Simulation summary

Q: What does r2SCAN ΔSCF on r2SCAN+rVV10 geometries give for a Mn atom (in CHMnO2; bonded to O, and to 3 O of the surface) of the adsorbed product of the step O-Mn(EtCp)* + HCOOH → O-Mn(O2CH)* + EtCpH (earlier: Mn(EtCp)2 binds at O-H and loses EtCp as EtCpH) on OH-terminated α-cristobalite SiO2(101) bearing 4.9 single Si–OH groups per square nanometer (surface concentration Γ = 0.61 nm⁻²) (remark: its lab check passed, but had no case like this; its calibration, in a metal, may not carry over; the product may have lower forms; less sure, as electrons probably drifted into a level that the hole pulls down; about the mean of a spin-split line; less sure for a transition metal in a compound)?
A: The Mn 2p3/2 binding energy (referenced to the vacuum level of the adsorbate-free surface, calibrated to one measured line) is 647.32 eV.

Task: estimate the r2SCAN-D4/SMD//B3LYP-D4 result for the aqueous-phase oxidation of Si(SiH3)(OH)2-SiH3 (a model cluster for silicon) by HO2⁻ at the Si-Si bond (extra explicit H2O: 6, etchant: 1 mol/L, reaction type: multistep oxidation) (remark: this method missed its lab check; the change with temperature is unreliable).
Answer: log10 of the Eyring rate constant per bond (s⁻¹) at 80 °C and 1 M etchant 7.3

Q: What does r²SCAN give for the Se_O defect in baddeleyite (ZrO2) (4-coordinate O site, mean O–Zr bond length 2.21 Å, spin-only moments 0 μB (charge +6) and 1 μB (charge +5), charge +6 in a higher-lying local minimum) (remark: it has rearranged away from the named sites; one charge is never the lowest (negative U); an unsure charge correction; the carrier changes its orbital on the way; one vibration describes it poorly; the host also self-traps holes; from an extrapolated curve; such barriers missed their lab check, and real ones can be far lower)?
A: The hole capture barrier from Marcus theory (initial charge state +5) is 0.56 eV.

Q: What does HSE06 give for the Ag_Zr defect in HfZrO4 [No. 65] (remark: less sure for a partly filled d or f shell; the host's gap may be too narrow)?
A: The (-1/-2) level relative to the valence band maximum is 1.77 eV, the (-1/-2) level's depth below the conduction band minimum is 3.59 eV, the (-2/-3) level relative to the valence band maximum is 2.59 eV and the (-2/-3) level's depth below the conduction band minimum is 2.77 eV.

Task: estimate the RPBE result for TaAl3 [No. 139] (D0_22 structure, biaxial tension in (110) with ε₁₁ = ε₂₂, σ₃₃ = 0 along the plane normal) (remark: past the first instability in r2SCAN).
Answer: average in-plane true stress at 14% biaxial strain 21.7 GPa, average in-plane true stress at 16% biaxial strain 22.2 GPa, average in-plane true stress at 18% biaxial strain 22.5 GPa, average in-plane true stress at 20% biaxial strain 22.4 GPa, average in-plane true stress at 22% biaxial strain 22.1 GPa and average in-plane true stress at 24% biaxial strain 21.8 GPa

Q: What does r²SCAN give for a C_Si-Sc_Si pair in 4H-SiC (most favourable atomic arrangement for each defect charge) (remark: not checked against measurements)?
A: The lowest eigenvalue of the elastic dipole tensor in charge state 0 (positive for lattice expansion) is -2.6 eV, the intermediate eigenvalue of the elastic dipole tensor in charge state 0 (positive for lattice expansion) is 2.2 eV and the maximum eigenvalue of the elastic dipole tensor P_ij for q = 0 (positive = expansive) is 18.9 eV.

Q: What does rev-vdW-DF2 give for Al(CH3)2Cl(ads) on (Al,Sc)-terminated Al3Sc(111) with Br preadsorbed at 7.7 nm⁻² (surface cell area 1.16 nm²)?
A: The sum of net atomic Bader charges over the adsorbate is -0.01 e, the adsorption-induced work function shift Δφ is 0.32 eV and the maximum harmonic vibrational wavenumber of the adsorbate is 3013 cm⁻¹.

Q: What does binary-encounter-Bethe (BEB) theory on G0W0 levels//ωB97X-D3(BJ) give for gaseous GaCl(AsH3) (name: (arsine)chlorogallium) (remark: not checked against measurements)?
A: The electron ionization (EI) cross-section peak energy is 61 eV.